[DD-RSH-CAM] cubic cadmium(II) telluride, interstitial Ru: distance from the Ru atom to its nearest neighbour, Te (charge +2) = 2.73 Å, distance from the Ru atom to its nearest neighbour, Te (charge +1) = 2.82 Å, distance from the Ru atom to its nearest neighbour, Cd (charge 0) = 2.62 Å